r²SCAN predicts that Ti₂TaNb₈ (C2/m) has a bandwidth of hyperbolic dispersion of 0.00 eV and an average interband contribution to Im(ε) in the 800–2500 nm range of 51. r²SCAN gives ScCmO₄ (P4/mmm) a NN Sc–O separation of 2.23 Å and a minimum Cm–O interatomic distance of 2.27 Å. r2SCAN+rVV10 shifted to the HSE06 gap predicts that Li₂Ca₃Cl₈ (Cmce) has a refractive index extrapolated to infinite wavelength of 1.64, an optical dielectric constant of 2.70, a 589 nm refractive index of 1.66, a long-wavelength birefringence of 0.013, a 589 nm birefringence of 0.014 and an Abbe number of 50. r²SCAN predicts that SrIrGe₃ (I4mm) has a bandwidth of hyperbolic dispersion of 0.00 eV and an average interband contribution to Im(ε) in the 800–2500 nm range of 39.